Simulation summary

EuAs2O6 (P-31m) was studied in DFT (r2SCAN), where its Im ε_inter at ħω = 0.5 eV equals 4.9, its Im ε_inter at ħω = 0.75 eV equals 2.4, its Im ε_inter at ħω = 1 eV equals 3.4, its Im ε_inter at ħω = 1.25 eV equals 1.9, its Im ε_inter at ħω = 1.5 eV equals 0.88 and its Im ε_inter at ħω = 2 eV equals 0.19.
Within r2SCAN+rVV10, Ga1 La4 Se1 Te2 (P2/m) is found to have an Im ε_inter at ħω = 0.5 eV of 18, an Im ε_inter at ħω = 0.75 eV of 23, an Im ε_inter at ħω = 1 eV of 18, an Im ε_inter at ħω = 1.25 eV of 14, an Im ε_inter at ħω = 1.5 eV of 8.7 and an Im ε_inter at ħω = 2 eV of 6.8.
Within DFT (r2SCAN), Mo1 Sc4 Si3 (I4/mcm) is found to have an Im ε_inter at ħω = 0.5 eV of 57, an Im ε_inter at ħω = 0.75 eV of 42, an Im ε_inter at ħω = 1 eV of 25, an Im ε_inter at ħω = 1.25 eV of 17, an Im ε_inter at ħω = 1.5 eV of 17 and an Im ε_inter at ħω = 2 eV of 17.
Within DFT (r2SCAN), ordered Sn₀.₂Ge₀.₈Se (C2/m) is found to have an Im ε_inter at ħω = 3 eV of 23 and an Im ε_inter at ħω = 5 eV of 3.6.
Ir2 Sr1 Ti1 Zr1 (I4̄m2) was studied in DFT (r2SCAN), where its Im ε_inter at ħω = 3 eV equals 11 and its Im ε_inter at ħω = 5 eV equals 13.
Within DFT (r2SCAN), B2 Ni1 Ru1 Y1 (I4̄m2) is found to have an Im ε_inter at ħω = 3 eV of 12 and an Im ε_inter at ħω = 5 eV of 7.0.
Ba10 Ge7 O3 (P6̄m2) was studied in DFT (r2SCAN), where its Im ε_inter at ħω = 0.5 eV equals 13, its Im ε_inter at ħω = 0.75 eV equals 18, its Im ε_inter at ħω = 1 eV equals 11, its Im ε_inter at ħω = 1.25 eV equals 8.2, its Im ε_inter at ħω = 1.5 eV equals 6.7 and its Im ε_inter at ħω = 2 eV equals 5.6.
Within DFT (r2SCAN), PdPt6Zn5 (Immm) is found to have an Im ε_inter at ħω = 3 eV of 12 and an Im ε_inter at ħω = 5 eV of 6.6.
Ag3 Au8 Sr3 (Immm) was studied in DFT (r2SCAN), where its Im ε_inter at ħω = 0.5 eV equals 48, its Im ε_inter at ħω = 0.75 eV equals 46, its Im ε_inter at ħω = 1 eV equals 35, its Im ε_inter at ħω = 1.25 eV equals 26, its Im ε_inter at ħω = 1.5 eV equals 22 and its Im ε_inter at ħω = 2 eV equals 11.
NbCo4Zn (F-43m) was studied in DFT (r2SCAN), where its Im ε_inter at ħω = 0.5 eV equals 94, its Im ε_inter at ħω = 0.75 eV equals 62, its Im ε_inter at ħω = 1 eV equals 47, its Im ε_inter at ħω = 1.25 eV equals 44, its Im ε_inter at ħω = 1.5 eV equals 34 and its Im ε_inter at ħω = 2 eV equals 22.
Ag8 Zn1 (I4/mmm) was studied in DFT (r2SCAN), where its Im ε_inter at ħω = 0.5 eV equals 67, its Im ε_inter at ħω = 0.75 eV equals 21, its Im ε_inter at ħω = 1 eV equals 8.0, its Im ε_inter at ħω = 1.25 eV equals 3.8, its Im ε_inter at ħω = 1.5 eV equals 2.1 and its Im ε_inter at ħω = 2 eV equals 0.88.
Within DFT (r2SCAN), Li1 Mg1 Pd1 Sb1 (F4̄3m) is found to have an Im ε_inter at ħω = 0.5 eV of 12, an Im ε_inter at ħω = 0.75 eV of 11, an Im ε_inter at ħω = 1 eV of 12, an Im ε_inter at ħω = 1.25 eV of 9.0, an Im ε_inter at ħω = 1.5 eV of 8.2 and an Im ε_inter at ħω = 2 eV of 13.